Simulation summary

the gas-phase reaction MoBr₄ + N₂H₄ → Mo(NH₂NH)Br₃ + HBr was studied in ωB97M-V//ωB97X-D3(BJ) (remark: this method missed its lab check on transition metals' reaction enthalpies), where its enthalpy of reaction at 298 K equals -12.1 kJ mol⁻¹, its reaction Gibbs free energy (T = 100 °C, p = 1 bar) equals -12.2 kJ mol⁻¹, its reaction Gibbs free energy (T = 200 °C, p = 1 bar) equals -13.0 kJ mol⁻¹, its reaction Gibbs free energy (T = 300 °C, p = 1 bar) equals -14.1 kJ mol⁻¹ and its reaction Gibbs free energy (T = 400 °C, p = 1 bar) equals -15.4 kJ mol⁻¹.

Within PBE0-D3(BJ)//ωB97X-D3(BJ), the gas-phase protolysis Ta(OH)Br4 + H2O → Ta(OH)2Br3 + HBr (remark: the same calculation in ωB97M-V missed its lab check on transition metals' reaction enthalpies) is found to have an enthalpy of reaction at 298 K of -3.4 kJ mol⁻¹.

the gas-phase reaction SiCl(CH₃)₃ + HBr → SiBrCl(CH₃)₂ + CH₄ was studied in PW6B95-D3(BJ)//ωB97X-D3(BJ), where its enthalpy of reaction at 298 K equals -98.6 kJ mol⁻¹.

the gas-phase reaction Pt(CH₂CHCH₂)₂ + CH₃CH₂OH → Pt(CH₂CHCH₂)(CH₃CH₂O) + CH₃CHCH₂ was studied in ωB97M-V//ωB97X-D3(BJ) (remark: this method missed its lab check on transition metals' reaction enthalpies), where its enthalpy of reaction at 298 K equals 69.9 kJ mol⁻¹, its reaction Gibbs free energy (T = 100 °C, p = 1 bar) equals 61.0 kJ mol⁻¹, its reaction Gibbs free energy (T = 200 °C, p = 1 bar) equals 59.7 kJ mol⁻¹, its reaction Gibbs free energy (T = 300 °C, p = 1 bar) equals 58.6 kJ mol⁻¹ and its reaction Gibbs free energy (T = 400 °C, p = 1 bar) equals 57.7 kJ mol⁻¹.

the gas-phase silylation Ir(hfac)(CO)2 + Si2H6 → Ir(SiH3)(CO)2 + SiH3OC(CF3)(CHC(CF3)(O)) (hfac: hexafluoroacetylacetonate) was studied in PW6B95-D3(BJ)//ωB97X-D3(BJ) (remark: not checked against measurements), where its enthalpy of reaction at 298 K equals 77.6 kJ mol⁻¹.

Within ωB97M-V//ωB97X-D3(BJ), the gas-phase reaction MoF6 + Si(NH2)4 → Mo(NHSi(NH2)3)F5 + HF (second reactant: a molecular model of an amino group; surface modeled: silicon nitride) (remark: not checked against measurements; the new group bends back onto the metal, which a surface may not allow) is found to have an enthalpy of reaction at 298 K of 2.4 kJ mol⁻¹, a reaction Gibbs free energy (T = 100 °C, p = 1 bar) of 14.3 kJ mol⁻¹, a reaction Gibbs free energy (T = 200 °C, p = 1 bar) of 17.8 kJ mol⁻¹, a reaction Gibbs free energy (T = 300 °C, p = 1 bar) of 21.3 kJ mol⁻¹ and a reaction Gibbs free energy (T = 400 °C, p = 1 bar) of 24.8 kJ mol⁻¹.

Within ωB97M-V//PBE0-D3(BJ), the gas-phase reaction Zn(C2H5)2 → Zn(CH3CH) + C2H6 (remark: not checked against measurements) is found to have a reaction enthalpy at 298 K of 254.5 kJ mol⁻¹.

the gas-phase ligand exchange SnH2(CH3)2 + AlH3 → SnH3(CH3) + AlH2(CH3) was studied in ωB97M-V//ωB97X-D3(BJ) (remark: not checked against measurements), where its enthalpy of reaction at 298 K equals -22.3 kJ mol⁻¹, its reaction Gibbs free energy (T = 100 °C, p = 1 bar) equals -28.7 kJ mol⁻¹, its reaction Gibbs free energy (T = 200 °C, p = 1 bar) equals -30.4 kJ mol⁻¹, its reaction Gibbs free energy (T = 300 °C, p = 1 bar) equals -32.0 kJ mol⁻¹ and its reaction Gibbs free energy (T = 400 °C, p = 1 bar) equals -33.7 kJ mol⁻¹.

Within ωB97M-V//ωB97X-D3(BJ), Rh(CH₂CHCH₂)₃ + TiCl₄ → Rh(CH₂CHCH₂)₂Cl + Ti(CH₂CHCH₂)Cl₃ (gas-phase ligand exchange) (remark: not checked against measurements) is found to have an enthalpy of reaction at 298 K of 78.6 kJ mol⁻¹, a reaction Gibbs free energy (T = 100 °C, p = 1 bar) of 61.6 kJ mol⁻¹, a reaction Gibbs free energy (T = 200 °C, p = 1 bar) of 57.9 kJ mol⁻¹, a reaction Gibbs free energy (T = 300 °C, p = 1 bar) of 54.3 kJ mol⁻¹ and a reaction Gibbs free energy (T = 400 °C, p = 1 bar) of 50.9 kJ mol⁻¹.

Within PW6B95-D3(BJ)//ωB97X-D3(BJ), the gas-phase ligand exchange W(CH3)2F4 + Al(CH3)3 → W(CH3)3F3 + Al(CH3)2F (remark: not checked against measurements) is found to have an enthalpy of reaction at 298 K of -47.7 kJ mol⁻¹.

the abstraction reaction WCl₆ + GeH₃ → WCl₅ + GeH₃Cl in the gas phase was studied in PW6B95-D3(BJ)//ωB97X-D3(BJ) (remark: the same calculation in ωB97M-V missed its lab check on transition metals' reaction enthalpies; strong spin-orbit coupling is left out), where its enthalpy of reaction at 298 K equals -188.4 kJ mol⁻¹.

Within PBE0-D3(BJ)//ωB97X-D3(BJ), the gas-phase reaction Ni(NH₂)Cl + NH₃ → Ni(NH₂)₂ + HCl (remark: the same calculation in ωB97M-V missed its lab check on transition metals' reaction enthalpies) is found to have an enthalpy of reaction at 298 K of 103.8 kJ mol⁻¹.